compound & space group & system & functional & remark & work function [eV] & lab value \\
\hline
titanium monosilicide & - & (010)-oriented film, roughly 8 Å in thickness, outermost Ti sites occupied by Ta & DFT (PBE) & - & 3.93 & - \\
SrPdCdGa2 & P4/nmm, tetragonal & (110) surface plane, 8.8 Å thick film & revPBE & - & 2.99 & - \\
TaWO4 & I41md & (110) surface, 9.8 Å film & DFT (r2SCAN) & - & 4.98 & - \\
zirconium monogermanide & - & (10-10)-oriented film, roughly 10 Å in thickness, outermost Ge sites occupied by Al & rev-vdW-DF2 & - & 4.27 & - \\
cobalt monoaluminide & - & (110)-oriented film, roughly 8 Å in thickness, outermost Al sites occupied by Pt & DFT (PBE) & - & 4.88 & - \\
rutile vanadium(IV) oxide & - & (001) surface plane, 7.0 Å thick film & vdW-DF & - & 4.89 & VO2 (P21/c): work function 4.81 eV \\
ordered Hf0.5Zr0.5Si2 & Pmma, orthorhombic & (100) surface plane, 3.7 Å thick film & vdW-DF-C09 & - & 4.14 & - \\
NaNbSeS & P-6m2 & (11-20) surface, 3.4 Å film & DFT (PBE) & doubtful & 3.68 & - \\